Relaxed structures from a DFT study of WCl6 adsorbed on Si-terminated tetragonal WSi2(112) precovered with 4.8 I per nm²

They can include metastable forms and reference structures, such as a clean host or a free molecule. Learned potentials proposed many of the starting structures, and made any amorphous part.

A slab (Cl6I6Si60W25), relaxed in rev-vdW-DF2 with the first 48 atoms held:
97
Lattice="12.8777 0 0 -3.2607 9.6582 0 0 0 30" pbc="T T F"
Si 3.079 3.092 6
Si 9.518 3.092 6
Si -0.154 6.311 6
Si 6.285 6.311 6
Si 3.051 9.531 6
Si 9.49 9.531 6
Si 5.51 2.3 6.67
Si 11.949 2.3 6.67
Si 2.276 5.519 6.67
Si 8.715 5.519 6.67
Si -0.957 8.739 6.67
Si 5.482 8.739 6.67
W 1.479 1.485 7.321
W 7.918 1.485 7.321
W 4.685 4.705 7.321
W 11.124 4.705 7.321
W 1.451 7.924 7.321
W 7.89 7.924 7.321
Si 3.887 0.671 7.973
Si 10.326 0.671 7.973
Si 0.654 3.89 7.973
Si 7.093 3.89 7.973
Si 3.86 7.109 7.973
Si 10.299 7.109 7.973
Si 3.085 3.098 8.643
Si 9.524 3.098 8.643
Si -0.148 6.317 8.643
Si 6.29 6.317 8.643
Si 3.057 9.537 8.643
Si 9.496 9.537 8.643
W 5.493 2.283 9.294
W 11.932 2.283 9.294
W 2.26 5.503 9.294
W 8.699 5.503 9.294
W -0.973 8.722 9.294
W 5.465 8.722 9.294
Si 1.462 1.468 9.946
Si 7.901 1.468 9.946
Si 4.668 4.688 9.946
Si 11.107 4.688 9.946
Si 1.435 7.907 9.946
Si 7.874 7.907 9.946
Si 3.893 0.676 10.616
Si 10.332 0.676 10.616
Si 0.66 3.896 10.616
Si 7.099 3.896 10.616
Si 3.866 7.115 10.616
Si 10.304 7.115 10.616
W 3.064 3.103 11.275
W 9.525 3.093 11.257
W -0.143 6.294 11.26
W 6.29 6.31 11.26
W 3.055 9.537 11.253
W 9.496 9.544 11.273
Si 5.514 2.299 11.877
Si 11.93 2.324 11.856
Si 2.261 5.52 11.882
Si 8.724 5.516 11.881
Si -0.958 8.743 11.883
Si 5.482 8.732 11.869
Si 1.479 1.453 12.773
Si 7.889 1.455 12.782
Si 4.686 4.684 12.758
Si 11.092 4.663 12.821
Si 1.449 7.894 12.777
Si 7.861 7.891 12.783
W 3.918 0.694 13.144
W 10.324 0.676 13.137
W 7.115 3.908 13.144
W 3.895 7.137 13.129
W 10.329 7.12 13.145
W 0.681 3.927 13.277
Si -0.165 6.281 13.847
Si 3.108 3.03 13.881
Si 9.478 3.043 13.88
Si 6.271 6.274 13.886
Si 9.507 9.391 13.902
Si 3.028 9.483 13.872
Si 12.117 2.001 14.294
Si 5.653 2.278 14.5
Si 2.637 5.427 14.487
Si 8.803 5.518 14.495
Si -0.632 8.598 14.507
Si 5.526 8.77 14.483
I 0.065 3.383 16.189
I 5.631 2.275 16.983
I 8.854 5.511 16.985
I 2.793 5.58 16.976
I -0.444 8.469 16.977
I 5.428 8.831 16.961
Cl 8.966 9.468 17.343
Cl 10.928 2.24 19.036
Cl 1.307 1.725 19.145
W 12.297 0.44 19.587
Cl -2.489 8.279 20.02
Cl 7.173 8.803 20.017
Cl 12.362 1.125 21.777

A slab (Cl6I6Si60W25, net moment 0.9 μB), relaxed in rev-vdW-DF2 with the first 48 atoms held:
97
Lattice="12.8777 0 0 -3.2607 9.6582 0 0 0 30" pbc="T T F"
Si 3.079 3.092 6
Si 9.518 3.092 6
Si -0.154 6.311 6
Si 6.285 6.311 6
Si 3.051 9.531 6
Si 9.49 9.531 6
Si 5.51 2.3 6.67
Si 11.949 2.3 6.67
Si 2.276 5.519 6.67
Si 8.715 5.519 6.67
Si -0.957 8.739 6.67
Si 5.482 8.739 6.67
W 1.479 1.485 7.321
W 7.918 1.485 7.321
W 4.685 4.705 7.321
W 11.124 4.705 7.321
W 1.451 7.924 7.321
W 7.89 7.924 7.321
Si 3.887 0.671 7.973
Si 10.326 0.671 7.973
Si 0.654 3.89 7.973
Si 7.093 3.89 7.973
Si 3.86 7.109 7.973
Si 10.299 7.109 7.973
Si 3.085 3.098 8.643
Si 9.524 3.098 8.643
Si -0.148 6.317 8.643
Si 6.29 6.317 8.643
Si 3.057 9.537 8.643
Si 9.496 9.537 8.643
W 5.493 2.283 9.294
W 11.932 2.283 9.294
W 2.26 5.503 9.294
W 8.699 5.503 9.294
W -0.973 8.722 9.294
W 5.465 8.722 9.294
Si 1.462 1.468 9.946
Si 7.901 1.468 9.946
Si 4.668 4.688 9.946
Si 11.107 4.688 9.946
Si 1.435 7.907 9.946
Si 7.874 7.907 9.946
Si 3.893 0.676 10.616
Si 10.332 0.676 10.616
Si 0.66 3.896 10.616
Si 7.099 3.896 10.616
Si 3.866 7.115 10.616
Si 10.304 7.115 10.616
W 3.078 3.092 11.252
W 9.523 3.1 11.279
W -0.151 6.32 11.279
W 6.29 6.322 11.257
W 3.046 9.528 11.271
W 9.5 9.521 11.286
Si 5.499 2.306 11.871
Si 11.957 2.305 11.886
Si 2.28 5.512 11.887
Si 8.71 5.528 11.871
Si 5.481 8.733 11.881
Si -0.979 8.728 12
Si 1.495 7.888 12.613
Si 11.106 4.692 12.7
Si 1.503 1.495 12.772
Si 7.883 1.472 12.76
Si 4.656 4.66 12.777
Si 7.851 7.902 12.806
W 10.303 0.703 13.132
W 7.102 3.91 13.132
W 3.955 0.701 13.163
W 0.676 3.947 13.15
W 10.291 7.047 13.193
W 3.891 7.12 13.152
Si 12.598 0.121 13.82
Si 3.073 3.016 13.883
Si 9.483 3.046 13.897
Si -0.201 6.277 13.907
Si 6.236 6.262 13.854
Si 3.061 9.475 13.883
Si 8.723 5.461 14.44
Si 5.716 2.251 14.488
Si 11.889 2.525 14.521
Si 2.552 5.363 14.509
Si 5.549 8.783 14.506
Si 0.249 8.534 14.771
I -2.649 8.426 15.748
Cl 8.067 5.584 16.582
I 12.126 2.178 16.983
I 5.957 2.298 16.955
I 2.794 4.921 16.964
I 5.625 8.688 16.989
I 1.01 8.361 17.132
Cl -1.701 5.605 17.613
Cl 9.225 3.216 18.75
W 9.296 5.51 18.94
Cl 9.23 7.845 18.975
Cl 7.09 5.522 19.582
Cl 10.298 5.418 20.952

A slab (Cl6I6Si60W25, net moment 0.9 μB), relaxed in rev-vdW-DF2 with the first 48 atoms held:
97
Lattice="12.8777 0 0 -3.2607 9.6582 0 0 0 30" pbc="T T F"
Si 3.079 3.092 6
Si 9.518 3.092 6
Si -0.154 6.311 6
Si 6.285 6.311 6
Si 3.051 9.531 6
Si 9.49 9.531 6
Si 5.51 2.3 6.67
Si 11.949 2.3 6.67
Si 2.276 5.519 6.67
Si 8.715 5.519 6.67
Si -0.957 8.739 6.67
Si 5.482 8.739 6.67
W 1.479 1.485 7.321
W 7.918 1.485 7.321
W 4.685 4.705 7.321
W 11.124 4.705 7.321
W 1.451 7.924 7.321
W 7.89 7.924 7.321
Si 3.887 0.671 7.973
Si 10.326 0.671 7.973
Si 0.654 3.89 7.973
Si 7.093 3.89 7.973
Si 3.86 7.109 7.973
Si 10.299 7.109 7.973
Si 3.085 3.098 8.643
Si 9.524 3.098 8.643
Si -0.148 6.317 8.643
Si 6.29 6.317 8.643
Si 3.057 9.537 8.643
Si 9.496 9.537 8.643
W 5.493 2.283 9.294
W 11.932 2.283 9.294
W 2.26 5.503 9.294
W 8.699 5.503 9.294
W -0.973 8.722 9.294
W 5.465 8.722 9.294
Si 1.462 1.468 9.946
Si 7.901 1.468 9.946
Si 4.668 4.688 9.946
Si 11.107 4.688 9.946
Si 1.435 7.907 9.946
Si 7.874 7.907 9.946
Si 3.893 0.676 10.616
Si 10.332 0.676 10.616
Si 0.66 3.896 10.616
Si 7.099 3.896 10.616
Si 3.866 7.115 10.616
Si 10.304 7.115 10.616
W 3.078 3.092 11.252
W 9.523 3.1 11.28
W -0.151 6.32 11.279
W 6.29 6.322 11.257
W 3.046 9.528 11.271
W 9.5 9.521 11.286
Si 5.499 2.306 11.87
Si 11.958 2.305 11.886
Si 2.28 5.512 11.887
Si 8.71 5.528 11.871
Si 5.481 8.733 11.881
Si -0.979 8.728 12
Si 1.495 7.888 12.613
Si 11.106 4.692 12.7
Si 1.503 1.495 12.773
Si 7.883 1.472 12.761
Si 4.656 4.66 12.777
Si 7.851 7.901 12.806
W 10.303 0.702 13.132
W 7.102 3.91 13.132
W 3.955 0.701 13.163
W 0.676 3.948 13.15
W 10.291 7.047 13.193
W 3.891 7.12 13.152
Si 12.598 0.12 13.819
Si 3.072 3.016 13.883
Si 9.483 3.046 13.898
Si -0.201 6.277 13.907
Si 6.235 6.262 13.854
Si 3.061 9.476 13.883
Si 8.722 5.461 14.439
Si 5.712 2.253 14.488
Si 11.893 2.522 14.522
Si 2.551 5.364 14.509
Si 5.548 8.784 14.506
Si 0.249 8.534 14.772
I -2.648 8.425 15.746
Cl 8.06 5.595 16.582
I -0.723 2.167 16.981
I 5.947 2.302 16.955
I 2.792 4.927 16.965
I 5.625 8.694 16.99
I 1.007 8.364 17.134
Cl -1.692 5.584 17.56
Cl 9.231 3.193 18.686
W 9.321 5.482 18.911
Cl 9.268 7.816 18.978
Cl 7.128 5.497 19.601
Cl 10.36 5.353 20.902

A slab (Cl6I6Si60W25, net moment 1.3 μB), relaxed in rev-vdW-DF2 with the first 48 atoms held:
97
Lattice="12.8777 0 0 -3.2607 9.6582 0 0 0 30" pbc="T T F"
Si 3.079 3.092 6
Si 9.518 3.092 6
Si -0.154 6.311 6
Si 6.285 6.311 6
Si 3.051 9.531 6
Si 9.49 9.531 6
Si 5.51 2.3 6.67
Si 11.949 2.3 6.67
Si 2.276 5.519 6.67
Si 8.715 5.519 6.67
Si -0.957 8.739 6.67
Si 5.482 8.739 6.67
W 1.479 1.485 7.321
W 7.918 1.485 7.321
W 4.685 4.705 7.321
W 11.124 4.705 7.321
W 1.451 7.924 7.321
W 7.89 7.924 7.321
Si 3.887 0.671 7.973
Si 10.326 0.671 7.973
Si 0.654 3.89 7.973
Si 7.093 3.89 7.973
Si 3.86 7.109 7.973
Si 10.299 7.109 7.973
Si 3.085 3.098 8.643
Si 9.524 3.098 8.643
Si -0.148 6.317 8.643
Si 6.29 6.317 8.643
Si 3.057 9.537 8.643
Si 9.496 9.537 8.643
W 5.493 2.283 9.294
W 11.932 2.283 9.294
W 2.26 5.503 9.294
W 8.699 5.503 9.294
W -0.973 8.722 9.294
W 5.465 8.722 9.294
Si 1.462 1.468 9.946
Si 7.901 1.468 9.946
Si 4.668 4.688 9.946
Si 11.107 4.688 9.946
Si 1.435 7.907 9.946
Si 7.874 7.907 9.946
Si 3.893 0.676 10.616
Si 10.332 0.676 10.616
Si 0.66 3.896 10.616
Si 7.099 3.896 10.616
Si 3.866 7.115 10.616
Si 10.304 7.115 10.616
W -0.16 6.312 11.247
W 3.075 3.087 11.257
W 9.531 3.086 11.298
W 6.287 6.32 11.258
W 3.056 9.537 11.257
W 9.496 9.537 11.274
Si 5.513 2.29 11.874
Si 2.249 5.533 11.878
Si 8.719 5.528 11.894
Si -0.966 8.711 11.884
Si 5.477 8.748 11.88
Si 11.925 2.297 11.998
Si 1.537 1.449 12.606
Si 1.43 7.867 12.75
Si 7.857 7.911 12.72
Si 7.883 1.468 12.818
Si 4.634 4.68 12.756
Si 11.19 4.763 12.751
W 3.927 0.674 13.142
W 7.06 3.921 13.126
W 3.871 7.126 13.129
W 10.318 0.618 13.184
W 0.733 3.933 13.157
W 10.298 7.166 13.183
Si 9.372 3.397 13.819
Si 3.086 3.03 13.862
Si 6.216 6.263 13.857
Si 3.01 9.473 13.857
Si 9.418 9.469 13.922
Si -0.288 6.062 14.349
Si -0.675 8.541 14.395
Si 5.564 2.341 14.495
Si 2.468 5.487 14.485
Si 5.491 8.686 14.496
Si 0.11 2.084 14.65
Si 8.539 5.777 14.556
I 10.307 1.999 15.756
Cl 1.072 2.113 16.688
I -0.928 5.439 16.75
Cl -0.481 8.886 16.679
Cl 9.059 8.886 16.683
I 2.949 5.324 16.925
I 5.595 2.07 16.97
I 8.085 5.429 17.006
I 5.298 8.63 16.997
W 0.98 0.08 18.208
Cl 2.688 1.142 19.309
Cl 12.207 1.112 19.403
Cl -2.249 7.834 19.427

A slab (Cl6I6Si60W25), relaxed in rev-vdW-DF2 with the first 48 atoms held:
97
Lattice="12.8777 0 0 -3.2607 9.6582 0 0 0 30" pbc="T T F"
Si 3.079 3.092 6
Si 9.518 3.092 6
Si -0.154 6.311 6
Si 6.285 6.311 6
Si 3.051 9.531 6
Si 9.49 9.531 6
Si 5.51 2.3 6.67
Si 11.949 2.3 6.67
Si 2.276 5.519 6.67
Si 8.715 5.519 6.67
Si -0.957 8.739 6.67
Si 5.482 8.739 6.67
W 1.479 1.485 7.321
W 7.918 1.485 7.321
W 4.685 4.705 7.321
W 11.124 4.705 7.321
W 1.451 7.924 7.321
W 7.89 7.924 7.321
Si 3.887 0.671 7.973
Si 10.326 0.671 7.973
Si 0.654 3.89 7.973
Si 7.093 3.89 7.973
Si 3.86 7.109 7.973
Si 10.299 7.109 7.973
Si 3.085 3.098 8.643
Si 9.524 3.098 8.643
Si -0.148 6.317 8.643
Si 6.29 6.317 8.643
Si 3.057 9.537 8.643
Si 9.496 9.537 8.643
W 5.493 2.283 9.294
W 11.932 2.283 9.294
W 2.26 5.503 9.294
W 8.699 5.503 9.294
W -0.973 8.722 9.294
W 5.465 8.722 9.294
Si 1.462 1.468 9.946
Si 7.901 1.468 9.946
Si 4.668 4.688 9.946
Si 11.107 4.688 9.946
Si 1.435 7.907 9.946
Si 7.874 7.907 9.946
Si 3.893 0.676 10.616
Si 10.332 0.676 10.616
Si 0.66 3.896 10.616
Si 7.099 3.896 10.616
Si 3.866 7.115 10.616
Si 10.304 7.115 10.616
W 3.083 3.099 11.252
W 9.528 3.081 11.277
W -0.158 6.32 11.257
W 6.286 6.321 11.256
W 3.066 9.534 11.273
W 9.473 9.539 11.268
Si 5.512 2.295 11.88
Si 11.947 2.286 11.879
Si 2.266 5.521 11.868
Si 8.71 5.533 11.876
Si -0.954 8.745 11.88
Si 5.505 8.72 11.856
Si 1.445 1.476 12.791
Si 7.89 1.486 12.772
Si 4.651 4.681 12.763
Si 11.099 4.702 12.77
Si 1.415 7.9 12.777
Si 7.857 7.9 12.826
W 3.898 0.704 13.147
W 0.678 3.926 13.126
W 7.111 3.92 13.141
W 3.865 7.106 13.14
W 10.321 7.131 13.146
W 10.364 0.696 13.278
Si 3.006 3.079 13.866
Si 9.462 3.119 13.886
Si -0.203 6.304 13.88
Si 6.23 6.28 13.876
Si 2.915 9.548 13.901
Si 9.492 9.513 13.867
Si 5.186 8.904 14.294
Si 5.382 2.575 14.488
Si 11.894 2.605 14.482
Si 2.248 5.621 14.485
Si 8.686 5.657 14.495
Si -0.991 8.898 14.511
I 9.82 0.078 16.19
I -0.787 2.717 16.973
I 5.346 2.783 16.956
I 2.216 5.565 16.964
I 8.662 5.696 16.983
I -0.978 8.891 16.998
Cl 3.041 9.014 17.379
Cl 5.455 7.679 19.059
Cl 8.252 1.283 19.183
W 3.677 9.072 19.619
Cl 5.141 0.797 20.054
Cl 2.354 7.228 20.05
Cl 4.365 9.121 21.808

A slab (I6Si60W24), relaxed in rev-vdW-DF2 with the first 48 atoms held:
90
Lattice="12.8777 0 0 -3.2607 9.6582 0 0 0 30" pbc="T T F"
Si 3.079 3.092 6
Si 9.518 3.092 6
Si -0.154 6.311 6
Si 6.285 6.311 6
Si 3.051 9.531 6
Si 9.49 9.531 6
Si 5.51 2.3 6.67
Si 11.949 2.3 6.67
Si 2.276 5.519 6.67
Si 8.715 5.519 6.67
Si -0.957 8.739 6.67
Si 5.482 8.739 6.67
W 1.479 1.485 7.321
W 7.918 1.485 7.321
W 4.685 4.705 7.321
W 11.124 4.705 7.321
W 1.451 7.924 7.321
W 7.89 7.924 7.321
Si 3.887 0.671 7.973
Si 10.326 0.671 7.973
Si 0.654 3.89 7.973
Si 7.093 3.89 7.973
Si 3.86 7.109 7.973
Si 10.299 7.109 7.973
Si 3.085 3.098 8.643
Si 9.524 3.098 8.643
Si -0.148 6.317 8.643
Si 6.29 6.317 8.643
Si 3.057 9.537 8.643
Si 9.496 9.537 8.643
W 5.493 2.283 9.294
W 11.932 2.283 9.294
W 2.26 5.503 9.294
W 8.699 5.503 9.294
W -0.973 8.722 9.294
W 5.465 8.722 9.294
Si 1.462 1.468 9.946
Si 7.901 1.468 9.946
Si 4.668 4.688 9.946
Si 11.107 4.688 9.946
Si 1.435 7.907 9.946
Si 7.874 7.907 9.946
Si 3.893 0.676 10.616
Si 10.332 0.676 10.616
Si 0.66 3.896 10.616
Si 7.099 3.896 10.616
Si 3.866 7.115 10.616
Si 10.304 7.115 10.616
W 3.063 3.104 11.279
W 9.525 3.092 11.257
W -0.142 6.295 11.27
W 6.289 6.31 11.259
W 3.055 9.536 11.257
W 9.495 9.544 11.268
Si 11.93 2.323 11.846
Si 5.512 2.297 11.877
Si 2.262 5.522 11.88
Si 8.722 5.514 11.877
Si -0.956 8.743 11.88
Si 5.479 8.734 11.866
Si 1.478 1.456 12.771
Si 7.89 1.453 12.783
Si 4.686 4.684 12.755
Si 11.097 4.667 12.825
Si 1.45 7.896 12.786
Si 7.859 7.888 12.775
W 3.915 0.692 13.148
W 10.326 0.675 13.133
W 7.116 3.907 13.145
W 3.897 7.136 13.132
W 10.323 7.123 13.141
W 0.678 3.922 13.28
Si 3.114 3.035 13.885
Si 9.482 3.043 13.875
Si -0.166 6.294 13.867
Si 6.277 6.265 13.883
Si 9.504 9.403 13.882
Si 3.036 9.479 13.879
Si 12.101 2.022 14.284
Si 5.67 2.258 14.495
Si 2.619 5.439 14.482
Si 8.817 5.506 14.483
Si -0.715 8.642 14.503
Si 5.588 8.72 14.475
I 0.093 3.312 16.246
I 5.643 2.24 16.986
I 8.853 5.468 16.979
I 2.737 5.699 16.97
I -0.825 8.671 16.998
I 5.72 8.799 16.965
